Formula & Space group & Case & Functional & Result & experiment \\
\hline
RaBr2 & P-62m, hexagonal & - & r²SCAN+rVV10 & density 5.96 g/cm3; cohesion energy 4.05 eV per atom & RaBr2 (orthorhombic, Pnma): density 5.79 g/cm³ (298 K) \\
MnGa2Se4 & I-4, tetragonal & - & r²SCAN & density 4.81 g/cm3; energy relative to competing phases -17 meV/atom; cohesion energy 3.50 eV per atom & - \\
Tl3FeCl5 & Cmcm, orthorhombic & - & r²SCAN+U+rVV10 & density 5.99 g/cm3 & - \\
MoAl4 & Cm, monoclinic & - & r²SCAN & density 4.28 g/cm3; energy relative to competing phases 44 meV/atom; cohesion energy 4.26 eV per atom; electronic DOS g(E_F) 0.37 per eV per atom & density 4.287 g/cm³ (X-ray) \\
MnSc4S5 & I4/m, tetragonal & - & r²SCAN+rVV10 & density 3.77 g/cm3; energy relative to competing phases 93 meV/atom; cohesion energy 5.50 eV per atom; electronic DOS g(E_F) 0.43 per eV per atom & - \\
FeThI5Cl & P1, triclinic & - & r²SCAN+U & density 4.72 g/cm3; energy relative to competing phases 30 meV/atom & - \\
Tl3InTe3 & P-1, triclinic & - & r²SCAN+rVV10 & density 7.65 g/cm3; cohesion energy 2.84 eV per atom & - \\
ReOsAl2 & P4/nmm, tetragonal & - & r²SCAN & density 12.85 g/cm3; energy relative to competing phases 27 meV/atom; cohesion energy 6.17 eV per atom; electronic DOS g(E_F) 0.31 per eV per atom & - \\
GdPtAl2 & Cmcm & - & r²SCAN & density 8.68 g/cm3; cohesion energy 5.25 eV per atom; electronic DOS g(E_F) 0.39 per eV per atom & - \\
ordered Rb0.5Na0.5F & P4/mmm, tetragonal & - & r²SCAN & density 3.35 g/cm3; cohesion energy 3.70 eV per atom & - \\
BaUTiO6 & P4/nmm, tetragonal & - & r²SCAN+U & density 6.19 g/cm3; energy relative to competing phases 84 meV/atom & - \\
Sc2VMoC4 & P-6m2, hexagonal & - & r²SCAN & density 5.44 g/cm3; energy relative to competing phases -34 meV/atom; cohesion energy 6.69 eV per atom; electronic DOS g(E_F) 0.26 per eV per atom & - \\
Ni2CoCl6 & P-31m & - & r²SCAN+U & density 3.33 g/cm3; energy relative to competing phases 1 meV/atom & - \\
SrCaMn2O2S2 & P3m1, trigonal & - & r²SCAN & density 3.69 g/cm3; energy relative to competing phases 12 meV/atom; cohesion energy 4.91 eV per atom & - \\
Ti3VO8 & Cmmm, orthorhombic & - & r²SCAN & density 4.36 g/cm3; energy relative to competing phases 31 meV/atom; cohesion energy 6.58 eV per atom & - \\
half-Heusler HfRhSb & - & - & PBE & density 10.69 g/cm3; energy relative to competing phases -265 meV/atom; cohesion energy 5.86 eV per atom & - \\
MnFeIr & I4mm, tetragonal & - & r²SCAN & density 12.33 g/cm3; energy relative to competing phases 147 meV/atom; cohesion energy 5.18 eV per atom; electronic DOS g(E_F) 0.59 per eV per atom & - \\
Rb(ClO4)Ne & F-43m, cubic & - & r²SCAN & density 3.04 g/cm3; energy relative to competing phases 39 meV/atom; cohesion energy 2.53 eV per atom & - \\
LiMn6Ge4Sb2 & P6/mmm, hexagonal & - & r²SCAN & density 6.78 g/cm3; cohesion energy 3.27 eV per atom; electronic DOS g(E_F) 0.483 per eV per atom & - \\
alpha-PbBiVO5 & - & - & r²SCAN & density 7.03 g/cm3; energy relative to competing phases -10 meV/atom; cohesion energy 4.94 eV per atom & - \\
Fe6AlSi & P4/mmm, tetragonal & - & r²SCAN & density 7.28 g/cm3; cohesion energy 4.66 eV per atom & - \\
Cr2NiAs3 & R-3c, rhombohedral & - & r²SCAN & density 6.75 g/cm3; energy relative to competing phases 52 meV/atom; cohesion energy 3.69 eV per atom; electronic DOS g(E_F) 0.42 per eV per atom & - \\
Y2Rh3Sn5 & Ibam, orthorhombic & - & r²SCAN & density 8.28 g/cm3; energy relative to competing phases 76 meV/atom; cohesion energy 4.77 eV per atom; electronic DOS g(E_F) 0.42 per eV per atom & - \\
Ti2FeCo2Sb2 & P-4m2, tetragonal & - & r²SCAN+rVV10 & density 8.08 g/cm3; energy relative to competing phases 195 meV/atom; cohesion energy 4.71 eV per atom; electronic DOS g(E_F) 0.24 per eV per atom & - \\
Sc2Pb & P4/nmm, tetragonal & - & r²SCAN & density 6.73 g/cm3; cohesion energy 4.14 eV per atom; electronic DOS g(E_F) 0.509 per eV per atom & - \\
Sm2ReOs3 & P63/mmc, hexagonal & - & PBE & density 15.60 g/cm3; electronic DOS g(E_F) 1.11 per eV per atom & - \\
MoMn2B4 & Immm, orthorhombic & - & r²SCAN & density 6.92 g/cm3; energy relative to competing phases 12 meV/atom; cohesion energy 5.71 eV per atom; electronic DOS g(E_F) 0.32 per eV per atom & - \\
Cs3FeO4 & Pnma & - & r²SCAN+U & density 4.76 g/cm3; energy relative to competing phases 7 meV/atom & - \\
NaGd3N2F4 & P-3m1, trigonal & - & PBE & density 6.69 g/cm3; energy relative to competing phases 122 meV/atom; cohesion energy 5.42 eV per atom & - \\
W9B4P4 & P-4m2, tetragonal & no spin & r²SCAN & density 14.11 g/cm3; cohesion energy 6.75 eV per atom; electronic DOS g(E_F) 0.37 per eV per atom & - \\
CuCl & F-43m, cubic & no spin & r²SCAN & density 1.60 g/cm3; cohesion energy 2.88 eV per atom & CuCl (γ, zincblende, F-43m): density 4.14 g/cm³ \\
CoCl2 & R-3m, rhombohedral & - & PBE & density 2.96 g/cm3; energy relative to competing phases -21 meV/atom; cohesion energy 3.24 eV per atom & density 3.356 g/cm³ (CdCl2 type), cohesive energy 3.47 eV per atom \\